tetragonal CrMgPt4 [P4/mmm] was studied in DFT-r2SCAN, where its G equals 85 GPa and its Young's modulus E equals 224 GPa.

rhombohedral ordered Ga0.5Al1.5O3 [R3] was studied in r2SCAN+rVV10, where its G equals 148 GPa and its Young's modulus E equals 372 GPa.

Within DFT-PBEsol, tetragonal Al2MgRu2 [I4/mmm] is found to have a G of 83 GPa and a Young's modulus E of 209 GPa.

triclinic Bi4Nb10O36TcW [P-1] was studied in DFT-r2SCAN, where its G equals 71 GPa and its Young's modulus E equals 171 GPa.

NbCoSi [F-43m] was studied in DFT-r2SCAN, where its G equals 118 GPa and its Young's modulus E equals 297 GPa.

orthorhombic As4In4Te5Zn5 [Imm2] was studied in r2SCAN+rVV10, where its G equals 26 GPa and its Young's modulus E equals 68 GPa.

tetragonal ordered Hf0.5Zr0.5O2 [P-4m2] was studied in DFT-r2SCAN, where its G equals 63 GPa and its Young's modulus E equals 172 GPa.

cubic ordered Sr0.75Ca0.25O [Pm-3m] was studied in DFT-r2SCAN, where its G equals 64 GPa and its Young's modulus E equals 157 GPa.